Calculated properties

DFT-r2SCAN gives the (010) surface of CaAuInGa (Cmc2$_1$) (10.5 Å thick film) a surface formation energy of 0.70 J m-2.
DFT-PBEsol predicts that the (11$\bar{2}$0) surface of KTl (P6$_3$/mmc) (10.7 Å thick film) has a surface formation energy of 0.27 J m-2.
HSE12 predicts that the (10$\bar{1}$0) surface of BaLa$_2$Se$_3$ (P$\bar{3}$m1) (11.3 Å thick film) (remark: doubtful: it includes the strain energy of another functional's geometry) has a surface formation energy of 1.06 J m-2.
PET-OMat-S (machine-learned potential) gives the (100) surface of RhCuSe$_4$ (P2/m) (9.6 Å thick film) a surface formation energy of 0.36 J m-2.
MACE-MPA-0 (machine-learned potential) predicts that the (110) surface of NbMnCoGa (F$\bar{4}$3m) (6.2 Å thick film) has a surface formation energy of 1.75 J m-2.
optPBE-vdW gives the (11$\bar{2}$0) surface of Sc$_4$RhInGa$_2$ (R$\bar{3}$m) (9.5 Å thick film) (remark: doubtful: it includes the strain energy of another functional's geometry) a surface formation energy of 1.12 J m-2.
DFT-r2SCAN predicts that the (11$\bar{2}$0) surface of SrNiF$_6$ (R$\bar{3}$m) (7.1 Å thick film) has a surface formation energy of 0.27 J m-2.
DFT-HSE06 gives the (001) surface of scheelite-type ScVO$_4$ (13.2 Å thick film) a surface formation energy of 0.52 J m-2.